Task: estimate the LAK on r2SCAN geometries result for an O atom (neighbours Ga at 1.95 Å (which has 4 O), Zn at 1.98 Å (4 O), Ga at 2.06 Å (5 O), Zn at 2.11 Å (4 O); H at 2.26 Å; 2.26 Å from the defect) at interstitial H (charge 0; as H on metal; nearest metals Zn at 1.8 Å, Ga at 2.1 Å, Ga at 2.4 Å, Ga at 2.6 Å and Ga at 3.3 Å) in melt-quenched amorphous InGaZnO4 (quench rate 3 K/ps) (remark: a learned potential made the glass; the structure isn't a minimum in HSE06; this form is never the stable one in HSE06).
Answer: s contribution to the local spin moment in the PAW sphere 0.006 electrons and p-orbital spin population in the atom's PAW sphere 0.138 electrons